Computed values

β-Si3N4(0001) carrying 6.0 nm⁻² F and 6.0 nm⁻² NH, one impact of a neutral 25 eV Ar atom, normal incidence, impact parameter 0.15 Å to H (0.7 Å above the top) and 0.52 Å to N (0.2 Å below the top), slab at 0 K; r2SCAN+rVV10 on r2SCAN geometries (remark: not checked against measurements; the slab is thin for this impact; one trajectory, not a mean); residual energy change ΔE (relaxed slab and departed species at rest minus unperturbed slab and free projectile): 2.09 eV
amorphous HfO2 surface with 6.7 OH groups per nm², band of the O-H stretch of OH bonded to two Hf (the higher in wavenumber of 2 such; one mode per cell) at the reacting site after the step O-HfCl3* + H2O → O-HfCl2(OH)* + HCl (earlier: HfCl4 binds at O-H and loses Cl as HCl), cell area 1.2 nm²; r2SCAN+rVV10 (remark: one small patch, and a learned potential made the glass; the product may have lower forms); bond length averaged over the stretching bonds: 0.959 Å; bond-parallel Cartesian force constant k∥ between the two bonded atoms: 50.7 eV/Å²
gaseous Al(SiH3)3, name: tris(silyl)aluminium; binary-encounter-Bethe (BEB) theory on G0W0 levels//ωB97X-D3(BJ) (remark: not checked against measurements); Maxwellian-averaged ionization rate coefficient at an electron temperature of 2 eV: 7.4e-16 m³/s; Maxwellian-averaged ionization rate coefficient at an electron temperature of 3 eV: 5.6e-15 m³/s; Maxwellian-averaged ionization rate coefficient at an electron temperature of 5 eV: 3.4e-14 m³/s; Maxwellian-averaged ionization rate coefficient at an electron temperature of 10 eV: 1.6e-13 m³/s
pristine (001) facet of C54-type TiSi2, Cl atom (bonded to Si, and to Ti of the surface; one of 2 alike) of intact adsorbed SiCl2, coverage 0.64 × 10¹⁴ cm⁻²; r2SCAN+rVV10 (remark: the thin slab distorts; the surface is metastable, as it has a lower form; at best metastable, as a reacted form is lower); r(Cl-Si): 2.15 Å; r(Cl_ads–Ti_surf): 2.80 Å; height above the topmost non-hydrogen atom of the adsorbate-free surface: 2.7 Å
CuAu-I ordered GaInAs2 in #115, Ga-site vacancy adjacent to S at the As position, ordered alloy, lowest-energy configuration for each charge state; DD-r2SCAN (remark: not checked against measurements); lowest principal elastic dipole moment at charge -1 and EF = Ev (positive sign: defect expands the lattice): -9.4 eV; elastic dipole tensor, middle principal component, q = -1, EF at VBM, positive if the defect expands the lattice: -5.8 eV; largest principal value of the elastic dipole tensor in charge state -1 with the Fermi level at the VBM (positive for lattice expansion): -1.8 eV
amorphous oxide of In and Ga in the atomic ratio 1:2, O atom (bonded to 1 In and 3 Ga; 2.59 Å from the defect) at interstitial H (charge -1; as H on metal; nearest metals Ga at 1.5 Å, Ga at 1.9 Å, Ga at 2.8 Å, In at 3.0 Å and Ga at 3.1 Å); LAK on r2SCAN geometries (remark: such values missed their lab check; a learned potential made the glass; usually not the lowest form at this charge); C_Q(¹⁷O): 1.79 MHz
3C-SiC in F-43m, Ru on Si's site, 3C polytype, charge +1, spin 1/2, about D2d symmetry, nucleus: Si with 4 C at 1.88 to 1.92 Å, 3.11 Å from the atom with the most spin, mean of 4 alike; r2SCAN on HSE06 geometries; Voronoi atomic spin population ρ: 0.022 electrons
hexagonal La2O3 in #164, N at the O position, spin-polarized, total moment 0 μB at charge state +7 and 1 μB at charge state +6, not the lowest-energy structure but a metastable one at charge state +7; HISS (remark: it has rearranged away from the named sites; one charge is never the lowest (negative U); an unsure charge correction); generalised configuration coordinate offset ΔQ between the +7 and +6 charge states: 3.30 amu^½ Å; maximum atomic displacement between charge states +7 and +6: 0.18 Å